DFT results

When SrTiO<sub>3</sub> in its perovskite form ((110) film clamped to the lattice of BaSnO3, space group Cc, pseudocubic axes a ≤ b) is calculated with DFT (LDA) (remark: not checked against measurements; the cell is polar, so this may be a frozen ferroelectric's response; omits the quantum motion that keeps real SrTiO3 non-polar), the point-charge polarization with formal ionic charges is 39.8 μC/cm². When lanthanum-doped wurtzite Al<sub>0.67</sub>Sc<sub>0.33</sub>N (2.08% of cation sites) (stress-free, one quasi-random Al31Sc16LaN48 cell, lowest unconstrained path found for polarization reversal in 48 formula units) is calculated with HSE06 on r2SCAN+rVV10 geometries (remark: not checked against measurements), the ferroelectric switching energy barrier is 66.7 meV per formula unit. When one fluorine atom incorporated on the aluminum sublattice of NiAl at 2.1 Å below the Al/Ni-terminated (110) face (F relaxes off the site) is calculated with rev-vdW-DF2 (remark: metastable, as a structure with a displaced host atom lies over 1 eV lower), the vertical offset of F above the highest atoms of the clean substrate is -2.77 Å, the F off-centering distance is 1.14 Å, the nearest-neighbor F–Al distance is 1.82 Å, the nearest-neighbor F–Ni distance is 2.22 Å, the net Bader charge of F is -0.87 e and the max. host atom displacement is 0.34 Å. When the etch step (*Si)2(*SiH)SiH + H2O(g) → (*Si)2(*SiH)Si(OH) + H2(g) (H2O replacing H) on silicon (100)-(2×1) with a single hydrogen on each dimer atom (1.18 nm² cell) is calculated with r2SCAN+rVV10 (remark: this method missed its lab check on barriers), the E(TS) − E(adsorbed state) is 1.61 eV, the energy of the transition state relative to the isolated reactants is 1.36 eV, the reverse barrier height referenced to the adsorbed products is 2.01 eV and the overall activation energy with desorption included, taken as the largest climb from any state to a later one is 1.61 eV. We ran ωB97X-D3(BJ) on gaseous SiHEt⁻ (doublet, anion of: ethylhydridosilicon) and found that its center–ligand internuclear distance R(Si–H) is 1.552 Å, its center–ligand internuclear distance R(Si–C) is 1.964 Å and its C–Si–H angle is 94 °. We ran ωB97M-V/SMD//B3LYP-D4 on the third intermediate in the aqueous cleavage of the Ge-N bond of Ge(OH)3-NHGe(OH)3 (a cluster model of the oxidised surface of a nitride of Ge) by F⁻ (3 further explicit waters, etchant at 1 mol/L, associative path; at this point: adduct) and found that its Wiberg bond index of the Ge–N bond to the leaving group is 0.38, its central Ge atomic charge (IAO) is 1.70 e, its IAO charge q(N) of the leaving atom is -0.90 e and its bond order (Wiberg) of the new Ge–F linkage is 0.47. We ran r2SCAN + Boltzmann transport on SrAg<sub>2</sub>Si<sub>2</sub> (space group I4/mmm) (remark: this method missed its lab check) and found that its ρ<sub>a</sub>(373 K), phonon-limited is 15.5 μΩ cm, its electron-phonon resistivity at 373 K along [001] is 9.88 μΩ cm and its orientationally averaged phonon-limited resistivity at 373 K is 13.0 μΩ cm. We ran hybrid DFT (HSE06) on P on S's site in free-standing monolayer 1T-HfS2 (remark: one charge is never the lowest in HSE06 (negative U); such values missed their lab check) and found that its (+/0) defect level above the top of the valence band is 0.83 eV, its donor ionization energy (+/0) is 1.36 eV, its defect level ε(+1/0) with respect to the vacuum level is -6.23 eV, its acceptor ionization energy (0/−) is 0.80 eV, its (0/−) defect level below the bottom of the conduction band is 1.38 eV and its defect level ε(0/-1) with respect to the vacuum level is -6.25 eV. We ran rev-vdW-DF2//r2SCAN+rVV10 on the reaction O-H* + O-GaEt2* → (O)2GaEt* + C2H6 (later ligand exchange; following O-H* + GaEt3 → O-GaEt2* + C2H6; the grafted Ga is bonded to one O and one OH of the surface) on hydroxylated (010) surface of β-Ga<sub>2</sub>O<sub>3</sub> with terminal and bridging OH densities of 5.8 and 5.8 nm⁻², respectively (1.37 nm² cell) (remark: r2SCAN+rVV10 missed its lab check on barriers) and found that its activation energy barrier (E<sub>a</sub>) is 0.66 eV and its E<sub>b</sub>,rev referenced to the adsorbed products is 1.29 eV. We ran binary-encounter-Bethe (BEB) theory on Hartree-Fock orbitals with an ωB97M-V threshold on gaseous TaCl4(OCH2CF3) (name: tetrachloro(2,2,2-trifluoroethoxo)tantalum) (remark: not checked against measurements; Hartree-Fock's electronic state may differ from DFT's) and found that its 12 eV total electron ionisation (EI) cross-section is 0.108 Å², its 15 eV total electron ionisation (EI) cross-section is 1.30 Å², its 20 eV total electron ionisation (EI) cross-section is 5.57 Å², its 30 eV total electron ionisation (EI) cross-section is 12.7 Å², its 50 eV total electron ionisation (EI) cross-section is 19.5 Å² and its 70 eV total electron ionisation (EI) cross-section is 21.6 Å². We ran r2SCAN ΔSCF on an O atom (bonded to 2 Zr at 2.10 to 2.13 Å and 2 Hf at 2.15 to 2.35 Å; 4.4 Å into the orthorhombic Hf0.5Zr0.5O2 from the electrode's outer plane that the polarization points away from) in a stack of orthorhombic Hf<sub>0.5</sub>Zr<sub>0.5</sub>O<sub>2</sub> sandwiched between W(001) electrodes (remark: atoms' shifts narrowly missed their lab check; one small model of the interface; the oxide's binding energies are probably too high) and found that its O 1s XPS peak position in binding energy (E<sub>F</sub> = 0, calibrated to one measured peak) is 531.66 eV. When a Zn atom (bonded to 4 O at 1.92 to 2.18 Å) in amorphous In-Ga-Zn oxide (In:Ga:Zn = 5:1:3) (defect-free, quenched sample 2) is calculated with LAK on r2SCAN geometries (remark: such values missed their lab check; a learned potential made the glass), the ⁶⁷Zn C_Q is 34.0 MHz. We ran r2SCAN-D4/SMD//B3LYP-D4 on Si–Si bond rupture in aqueous medium with NH<sub>2</sub>O⁻ as the etching species (silicon represented by the cluster Si(SiH<sub>3</sub>)(OH)<sub>2</sub>–SiH<sub>3</sub>) (3 further explicit waters, etchant at 1 mol/L, associative path) (remark: this method missed its lab check; the change with temperature is unreliable) and found that its log10 k (Eyring, per bond, k in s⁻¹, 80 °C, 1 M etchant) is 7.4. When a Zn atom (bonded to 4 O and 1 H; to 4 O without the defect; 1.85 Å from the defect) at an O vacancy holding two H (charge +2; as one H on metal and a hydroxyl; the missing O was bonded to 1 In, 1 Ga and 1 Zn; nearest metals Ga at 1.8 Å, Zn at 2.1 Å, In at 2.1 Å, Ga at 3.0 Å and Zn at 3.6 Å) in amorphous In-Ga-Zn oxide (In:Ga:Zn = 2:1:1) is calculated with DFT (r2SCAN) (remark: not checked against measurements; a learned potential made the glass; includes a lasting rearrangement of the glass; without the cell's charged background, about 0.2 eV higher per unit of positive charge; with the core hole its sign may differ), the Zn 1s XPS binding energy shift (initial-state approximation) referenced to the mean of all Zn sites in the defect-free film is 0.70 eV and the initial-state Zn 1s core-level shift (CLS) from the same atom's binding energy in the pristine structure is 0.64 eV. We ran CCSD(T)//PBE0-D3(BJ) on the gas-phase reaction Ru(allyl)2(CO)2 + H2 → Ru(allyl)H(CO)2 + propene (remark: not checked against measurements; oxidative addition wasn't searched) and found that its ΔH^‡ at 298 K for one step, referenced to isolated reactants is 116.2 kJ mol⁻¹. When Co segregant at the Ta-terminated Mo(110)/WC-type TaN(0001) coincidence interface (substituting on the most open Mo site, one solute atom per 1.05 nm², matched at 15:14 surface cells, rotated by 0.4°, TaN strained by 1.4% and -0.7%) is calculated with DFT (r2SCAN) (remark: not checked against measurements; an idealized interface, with no sites tried inside the TaN), the impurity segregation energy with respect to the substitutional position in bulk Mo (negative = attractive) is 0.02 eV. We ran RPBE-D3//r2SCAN+rVV10 on CF2 adsorbed on hydroxylated bixbyite Y2O3(111), with 3.1 bridging OH per nm² (coverage 0.52 per nm², intact) (remark: not checked against measurements; at best metastable, as a reacted form is lower in r2SCAN+rVV10) and found that its ΔE<sub>ads</sub> (negative means binding) is -1.76 eV. We ran hybrid DFT (HSE06) on a C<sub>Al</sub>-H<sub>i</sub> pair in sapphire (Al<sub>2</sub>O<sub>3</sub>) (charge -1, spin 1/2, about C1 symmetry, nucleus: O with 3 Al at 1.75 to 1.83 Å, 2.31 Å from the atom with the most spin) (remark: this charge is never the stable one) and found that its ¹⁷O isotropic hyperfine coupling constant is -41.8 MHz, its A<sub>dip</sub>(¹⁷O) (A∥ = A<sub>iso</sub> + 2A_dip) is -10.5 MHz, its eQV_zz/h at the ¹⁷O nucleus is 3.56 MHz, its η<sub>Q</sub> is 0.58, its site spin magnetisation (Voronoi-cell integration) is 0.060 electrons and its s contribution to the site's PAW-sphere spin magnetisation is 0.005 electrons. When the splitting of adsorbed CHCHC into adsorbed CCHC and one hydrogen adatom on the silicon-terminated (210) face of TiSi (axis lengths b < c < a) is calculated with harmonic transition-state theory on r2SCAN+rVV10//rev-vdW-DF2 (remark: the same calculation in rev-vdW-DF2 missed its lab check on barriers), the decadic logarithm of the forward rate coefficient in s⁻¹ at 200 °C is 1.7, the decadic logarithm of the forward rate coefficient in s⁻¹ at 300 °C is 3.7, the decadic logarithm of the forward rate coefficient in s⁻¹ at 400 °C is 5.2 and the 300 °C reverse rate constant per site at unit coverages, log10(k/s⁻¹) is 7.3. We ran r2SCAN-D4//ωB97X-D3(BJ) on gaseous InCl(NH3) (name: amminechloroindium) (remark: not checked against measurements) and found that its VIE is 8.47 eV, its adiabatic ionisation energy is 8.01 eV, its adiabatic electron affinity (anion is a weakly bound complex of fragments) is 0.31 eV and its E(neutral) − E(anion) at the optimised anion geometry (weakly bound fragments) is 0.76 eV. We ran optB88-vdW//rev-vdW-DF2 on Mo(C<sub>6</sub>H<sub>6</sub>)<sub>2</sub> adsorbed on Mo(110) with a precoverage of 9.1 NH nm⁻² (1.75 nm² cell) (remark: the same calculation in rev-vdW-DF2 missed its lab check on clean surfaces; the layer rearranges into a higher form than its reference, and a lower one may exist) and found that its binding energy to the surface (negative if bound) is -1.13 eV and its ΔE<sub>ads</sub> relative to the clean surface (positive = weaker adsorption) is 0.75 eV. We ran r2SCAN+rVV10 on lanthanum-doped wurtzite Al<sub>0.75</sub>Sc<sub>0.25</sub>N (16.7% of cation sites) ((0001) film at -2% biaxial strain, one quasi-random Al28Sc12La8N48 cell) (remark: not checked against measurements) and found that its longitudinal bulk acoustic wave velocity along the c axis, open circuit is 7.89 km s⁻¹. We ran transition-state theory on HSE06-D3(BJ)//r2SCAN+rVV10 on H2O adsorbed on a full inhibitor layer of (dimethylamino)trimethylsilane (bound by SiMe3(NMe2) + H* → SiC3H9* + C2H7N; 3.0 per nm²) on hydroxylated monoclinic ZrO2(-111), with 4.5 bridging OH per nm² (1.33 nm² cell) (remark: r2SCAN+rVV10 missed its lab check on layers' densities and losses) and found that its Arrhenius activation energy of molecular desorption at 250 °C is 0.65 eV, its lg(k<sub>des</sub>/s⁻¹), molecular desorption, T = 150 °C is 8.9, its lg(k<sub>des</sub>/s⁻¹), molecular desorption, T = 250 °C is 10.4, its lg(k<sub>des</sub>/s⁻¹), molecular desorption, T = 350 °C is 11.4 and its lg(k<sub>des</sub>/s⁻¹), molecular desorption, T = 450 °C is 12.1. We ran scalar-relativistic LDA on the lithium–silver neutral-atom pair in isolation (lowest electronic state found, head-on collision, by centre-of-mass energy) (remark: not checked against measurements) and found that its distance of closest approach r<sub>0</sub> at E = 1000 eV is 0.3251 Å and its distance of closest approach r<sub>0</sub> at E = 3000 eV is 0.1927 Å. When a Zn<sub>La</sub> center in hexagonal La<sub>2</sub>O<sub>3</sub> (space group P-3m1) (net spin 2 μB at charge +1 and 1 μB at charge 0) is calculated with DD-r2SCAN (remark: the same atoms are lower as another defect; such values missed their lab check), the vertical emission energy for radiative electron capture at charge state +1 is 3.67 eV. We ran transition-state theory on rev-vdW-DF2//r2SCAN+rVV10 on the reaction O-H* + Ru(EtCp)(NC4H4) → O-Ru(NC4H4)* + EtCpH (Ru(EtCp)(NC4H4) = (ethylcyclopentadienyl)(pyrrolyl)ruthenium) on Cu<sub>2</sub>O(100) slab with 5.6 bridge-bonded OH per nm² (native Cu oxide model) (1.43 nm² cell, gas at 10 Pa) (remark: this method missed its lab check on sticking probabilities; a lower path may exist; with estimated vibrations) and found that its log10(r<sub>net</sub> / s⁻¹) per site at 150 °C, competing reactions neglected is -14.3, its log10(r<sub>net</sub> / s⁻¹) per site at 250 °C, competing reactions neglected is -11.8, its log10(r<sub>net</sub> / s⁻¹) per site at 350 °C, competing reactions neglected is -10.1 and its log10(r<sub>net</sub> / s⁻¹) per site at 450 °C, competing reactions neglected is -8.9. We ran RPBE//r2SCAN+rVV10 on MoO2Br2 adsorbed on bare Co(0001) (0.84 nm² cell) (remark: not checked against measurements; the adsorbed molecule has a nearly broken bond) and found that its molecular E<sub>ads</sub>, negative for exothermic adsorption is -0.68 eV. When SiH<sub>3</sub>N(CH<sub>3</sub>)<sub>2</sub> adsorbate on IrSi(011) with Si termination, indexed with axes b < a < c is calculated with RPBE//rev-vdW-DF2 (remark: the same calculation in rev-vdW-DF2 missed its lab check; a pose with a barely broken bond is lower; some starts fell apart, so it may be short-lived), the binding energy to the surface (negative if bound) is -0.35 eV and the formation energy referenced to gas-phase CH<sub>4</sub>, NH<sub>3</sub>, SiH<sub>4</sub> and H<sub>2</sub> is 1.78 eV. We ran DFT (r2SCAN) on an Ar<sub>i</sub> center in Cu (space group Fm-3m) (most stable site, Ar takes a site of Cu and pushes that atom out, Ar next to 13 Cu, host Cu displaced off the lattice sites) and found that its shortest Ar-Cu interatomic distance is 2.67 Å and its distance from Ar to the nearest ideal Cu lattice site (vacant) is 0.00 Å. When the reaction C6H4N3* + H2O → benzotriazole + OH* at a full inhibitor layer of benzotriazole (bound by benzotriazole + NH2* → C6H4N3* + NH3; 3.4 per nm²) on amorphous Si3N4 with 4.3 NH2 and 4.3 NH per nm² (1.16 nm² cell) is calculated with ωB97M-V//r2SCAN+rVV10 (remark: r2SCAN+rVV10 missed its lab check on layers' densities and losses; its edge-sharing tetrahedra may be unusually reactive; one patch of a glass that a learned potential made; the saddle covers only part of the step; the slab has a lower form; the top comes before the co-reactant splits), the surface reaction barrier starting from the adsorbed state is 1.72 eV and the apparent barrier (transition state vs. separated reactants) is 1.12 eV. When gaseous Se(NH2)(NEtMe) (name: amido(ethylmethylamido)selenium) is calculated with binary-encounter-Bethe (BEB) theory on Hartree-Fock orbitals with an ωB97M-V threshold (remark: not checked against measurements), the Maxwellian-averaged ionization rate coefficient at an electron temperature of 2 eV is 6.4e-16 m³/s, the Maxwellian-averaged ionization rate coefficient at an electron temperature of 3 eV is 4.3e-15 m³/s, the Maxwellian-averaged ionization rate coefficient at an electron temperature of 5 eV is 2.5e-14 m³/s and the Maxwellian-averaged ionization rate coefficient at an electron temperature of 10 eV is 1.2e-13 m³/s. We ran hybrid DFT (HSE06) on a Pt<sub>i</sub> center in α-quartz SiO<sub>2</sub> (charge +1, spin 1/2, about C2 symmetry, nucleus: Pt with 2 O at 2.05 Å, part of the defect and with the most spin) (remark: transition-metal guests' couplings missed their lab check; the orbital term is left out, and may be large) and found that its b(¹⁹⁵Pt) (A<sub>∥</sub> = a<sub>iso</sub> + 2b) is 314 MHz.